First-principles data

| formula | system | method | remark | result |
|---|---|---|---|---|
| clean anatase TiO₂(101) surface | Cl atom (bonded to Ti of the surface) of reacted SiCl4 (split into Cl3Si (on O and Ti) and Cl (on Ti)), surface coverage 0.86 nm⁻² | HSE06 ΔSCF on r2SCAN+rVV10 geometries | not checked against measurements; other products may be lower | Cl 2p3/2 binding energy shift relative to Cl bonded to Si in gas-phase SiCl₄ -3.50 eV |
| AlN(0001) surface with three F atoms per four surface Al atoms | Cl atom (bonded to Al, and to Al of the surface; Cl-Al 2.39 Å, Cl-surface Al 2.24 Å) of intact adsorbed AlCl3, surface coverage 1.00 nm⁻² | PBEsol ΔSCF on r2SCAN+rVV10 geometries | not checked against measurements; the slab has an unscreened polarization field; partly dissociated, with a bond stretched by over 18%; at best metastable, as a reacted form is lower; a bond of the surface opens | Cl 2p3/2 binding energy shift relative to Cl bonded to Al in gas-phase AlCl₃ -0.77 eV |
| hydroxylated (001) face of monoclinic-phase HfO₂ bearing 7.6 bridging OH groups per square nanometer | Cl atom (bonded to Mo, and to Hf of the surface; accepting an H bond from O) of intact adsorbed MoO2Cl2, surface coverage 0.95 nm⁻² | r2SCAN ΔSCF on r2SCAN+rVV10 geometries | not checked against measurements | Cl 2p3/2 binding energy shift relative to Cl bonded to Mo in gas-phase MoO₂Cl₂ -3.03 eV; Cl 2p3/2 binding-energy shift excluding final-state relaxation, relative to Cl bound to Mo in gaseous MoO₂Cl₂ -1.70 eV; final-state relaxation contribution to the Cl 2p3/2 chemical shift from chlorine bonded to molybdenum in the free MoO₂Cl₂ molecule -1.33 eV |
| (2×2)-O_fcc/Ir(111) at θ_O = 0.25 | Cl atom (bonded to Mo, and to Ir of the surface; one of 2 alike) of intact adsorbed MoCl5, surface coverage 0.98 nm⁻² | PBEsol ΔSCF on r2SCAN+rVV10 geometries | not checked against measurements; may be in another magnetic state; at best metastable, as a reacted form is lower; a bond of the surface opens | BE(Cl 2p3/2) + Φ(adsorbate-free surface) − BE(Cl 2p3/2, Cl bonded to H in HCl gas) -3.76 eV |
| pristine p(2×2)-reconstructed Ge(100) with buckled dimers | Cl atom (in Cl2Ge; bonded to Ge, and to Ge of the surface; one of 2 alike) of reacted GeCl4 (split into Cl2Ge (on Ge) and 2 × Cl (on Ge)), surface coverage 0.78 nm⁻² | r2SCAN ΔSCF on r2SCAN+rVV10 geometries | not checked against measurements; other products may be lower | Cl 2p3/2 binding energy shift relative to Cl bonded to Ge in gas-phase GeCl₄ -2.74 eV; Cl 2p3/2 binding-energy shift excluding final-state relaxation, relative to Cl bound to Ge in gaseous GeCl₄ -0.16 eV; final-state relaxation contribution to the Cl 2p3/2 chemical shift from chlorine bonded to germanium in the free GeCl₄ molecule -2.58 eV |